Cu (Fm-3m), Ti-Cl complex formed by replacing two Cu atoms with one Ti and one Cl, 108-site cell, d_pair = 2.35 Å, site-to-site distance 2.53 Å, 4 host neighbors in common
functional: r2SCAN
change in the relaxation volume on pairing: 0.2 Å³
largest displacement of a host atom: 0.17 Å
Bader charge of Ti: 1.40 e
shortest Ti-Cu distance: 2.54 Å
displacement of Ti off the lattice site: 0.04 Å
Bader charge of Cl: -0.65 e